crystal, space group, case, theory, remark, result
rhombohedral Os4WHfSc2(11-20) surface, "R-3m, rhombohedral", -, r2SCAN meta-GGA, -, work function φ 4.47 eV
trigonal Be4TeSe3, "P3m1, trigonal", -, r²SCAN+rVV10, -, theoretical density 4.52 g/cm3; energy relative to competing phases 42 meV/atom; atomisation energy per atom 4.05 eV per atom
CsAuC8, Pmmm, -, r²SCAN+rVV10, -, V/N 14.4 A^3/atom
orthorhombic TaZn3N4, "Pmn21, orthorhombic", -, r2SCAN meta-GGA, -, V/N 12.4 A^3/atom
trigonal ZnB3N3Te, "P-3, trigonal", H at an interstitial site (H_i), "the study of a defect (r²SCAN+rVV10, against HSE06's band edges)", -, mid-gap defect formation energy in the most favourable chemical-potential limit 1.63 eV
tetragonal Zn2PCl, "I-42d, tetragonal", -, HSEsol, -, V/N 21.5 A^3/atom
Ta4CN3, P63/mmc, (10-12) surface, r2SCAN meta-GGA, -, specific surface energy 2.89 J/m^2
clinopyroxene MgGeO3, C2/c, (110) surface, r2SCAN meta-GGA, -, VBM depth below vacuum 7.25 eV
trigonal SnSc2O(01-11) surface, "P3121, trigonal", -, r2SCAN meta-GGA, -, specific surface energy 1.13 J/m^2
rhombohedral KNi2TiO7As, "R-3, rhombohedral", -, r²SCAN+U+rVV10, -, modulus of rigidity (G) 41 GPa; Young's modulus (Y) 109 GPa
SrCa3Mn8O16, Pm, -, r²SCAN+U, -, magnetic moment 0.00 μB per atom
tetragonal Ti4GeO10, "I41/a, tetragonal", -, r2SCAN meta-GGA, -, modulus of rigidity (G) 68 GPa; Young's modulus (Y) 182 GPa
tetragonal Si15C13O4, "I-4m2, tetragonal", -, r²SCAN+rVV10, -, theoretical density 3.29 g/cm3; energy relative to competing phases 76 meV/atom; atomisation energy per atom 6.50 eV per atom
orthorhombic TcSn2Zr12SiO32, "Fmm2, orthorhombic", -, r2SCAN meta-GGA, -, bulk modulus 206 GPa
cubic InTaRu2(331) surface, "Fm-3m, cubic", -, r²SCAN+rVV10, -, work function φ 4.42 eV
hexagonal GaNi3Zr2(10-12) surface, "P63/mmc, hexagonal", -, RPBE, -, DFT-RPBE adsorption energy Ead of molecularly adsorbed N2 -0.68 eV
CuTiRuO6, Cmmm, -, r2SCAN meta-GGA, -, largest site-resolved magnetic moment 0.71 μ_B; volume magnetization μ0M 0.00 T; absolute spin polarisation at the Fermi level 0.00 %; ferromagnetic stabilization energy relative to the lowest competing magnetic order -19 meV per magnetic atom
Ni2Ge2P, P21/m, -, r2SCAN meta-GGA, -, V/N 14.5 A^3/atom
orthorhombic CuNaO2, "Cmcm, orthorhombic", -, r²SCAN+U, -, energy relative to competing phases 12 meV/atom
GaZr4N3, P63/mmc, -, r2SCAN meta-GGA, -, bulk modulus 194 GPa
cubic La4Si3(321) surface, "I-43d, cubic", -, r²SCAN+rVV10, -, specific surface energy 1.16 J/m^2
monoclinic Al3W(119) surface, "C2/m, monoclinic", -, r2SCAN meta-GGA, -, work function φ 4.42 eV
pyrochlore V2Y2O7, -, -, HSE06 hybrid DFT, -, theoretical band gap 2.01 eV
orthorhombic Ru2Ho5Te2, "Cmce, orthorhombic", -, r²SCAN+rVV10, -, V/N 25.2 A^3/atom
monoclinic GaGd4Te3(10-1) surface, "P2/c, monoclinic", -, r2SCAN meta-GGA, "on (10−1), N next to Gd, H to Ga and Gd", "r²SCAN barrier height ΔE‡ for dissociating adsorbed NH3 0.96 eV; NH3 dissociation TS energy (r2SCAN) -0.07 eV; adsorption energy ΔE_ads of NH3 dissociated into neighboring fragments, calculated with r2SCAN -1.05 eV"
ThZr2N4, Pnma, -, HSE06 hybrid DFT, -, "theoretical smallest direct band-gap energy Eg,dir 1.19 eV; theoretical density 8.40 g/cm3"
orthorhombic Al7InSb8, "Pmn21, orthorhombic", -, r²SCAN+rVV10, -, V/N 29.8 A^3/atom
Li7MgCd4AlGe3O16, P1, -, HSEsol, -, theoretical band gap 3.62 eV
ZrTiSe4, P2/m, -, rev-vdW-DF2, -, magnetic moment 0.00 μB per atom
trigonal Sc2C, "P-3m1, trigonal", -, DFT (PBEsol), -, formation energy from the elements -0.46 eV per atom
monoclinic HfLu2SrS6, "C2/m, monoclinic", -, r²SCAN+rVV10, -, bulk modulus 41 GPa
tetragonal SnGe4, "I41/a, tetragonal", -, r²SCAN+rVV10, -, magnetic moment 0.00 μB per atom